Computed values

At the HSE06 level, S substituting for N in B5N4P (space group I-4) (1 in 16) shows a calculated widest band gap in the vicinity of the Fermi level of 3.866 eV and a calculated E_gap (HOMO-LUMO) of 0.000 eV.
According to DSH, a P atom occupying a Se lattice site (P_Se) (site 2 of 5) in Sn₄S₃Se₅ (space group No. 156) (site fraction 1/15) (remark: doubtful) has a calculated widest band gap in the vicinity of the Fermi level of 0.780 eV and a calculated E_gap (HOMO-LUMO) of 0.780 eV.